Calculated properties

r2SCAN+D3(BJ) run on FrAuS in Cmcm, orthorhombic finished: volume = 34.5 Å³/atom
optB88-vdW run on CdAt2 in R-3m, rhombohedral finished: shear modulus (Hill average) = 7.62 GPa, Young's modulus (Hill average) = 19.84 GPa, elastic constant C11 = 37.42 GPa, elastic constant C12 = 14.17 GPa, elastic constant C13 = 8.46 GPa